DFT results

| Compound | Case | Functional | Remark | ΔE_elec of reaction [eV] | Gibbs reaction energy at 200 °C, all gases at 1 bar each [eV] | Gibbs reaction energy at 300 °C, all gases at 1 bar each [eV] | Gibbs reaction energy at 400 °C, all gases at 1 bar each [eV] |
|---|---|---|---|---|---|---|---|
| reaction MoCp(CO)2(NO)(g) + 1/9 NH3(g) → Mo(s) + 5/6 CpH(g) + 17/6 CO(g) + 5/9 N2(g) + 1/6 H2O(g) | - | r2SCAN+rVV10//rev-vdW-DF2 | this method missed its lab check, putting depositions too far uphill | 2.00 | -0.54 | -1.03 | -1.50 |
| reaction Cu(hfac)(vtms)(g) + 1/2 SiH4(g) → Cu(s) + 1/2 SiH3OC(CF3)(CHC(CF3)(O))(g) + 1/2 Hhfac(g) + vtms(g) | Hhfac: hexafluoroacetylacetone (enol), hfac: hexafluoroacetylacetonate, vtms: vinyltrimethylsilane, SiC5H12 | r2SCAN+rVV10//rev-vdW-DF2 | this method missed its lab check, putting depositions too far uphill | -0.12 | -0.65 | -0.76 | -0.87 |
| reaction ZrCp2Cl2(g) + 9/2 SiH2I2(g) → ZrSi2(s) + 2 CpH(g) + 3/2 SiI4(g) + SiCl2(g) + 2 H2(g) + 3 HI(g) | - | optB88-vdW//rev-vdW-DF2 | this method missed its lab check, putting depositions too far uphill | 5.30 | 2.80 | 2.33 | 1.85 |
| reaction Pt(CH2CHCH2)2(g) + 2 CH3CH2I(g) + H2(g) → Pt(s) + 5 C2H4(g) + 2 HI(g) | - | RPBE//rev-vdW-DF2 | this method missed its lab check, putting depositions too far uphill | 1.42 | -1.09 | -1.56 | -2.02 |
| reaction 5 Ti(CH3)2Cp2(g) + 3 SiH3CH3(g) → Ti5Si3(s) + 10 CpH(g) + 13/2 C2H4(g) + 6 H2(g) | - | RPBE//rev-vdW-DF2 | this method missed its lab check, putting depositions too far uphill | 7.13 | -3.64 | -5.67 | -7.66 |
| reaction Ti(C6H6)2(g) + Si2H6(g) → TiSi2(s) + C6H6(g) + 3 C2H2(g) + 3 H2(g) | - | r2SCAN+rVV10//rev-vdW-DF2 | this method missed its lab check, putting depositions too far uphill | 5.52 | 1.88 | 1.19 | 0.50 |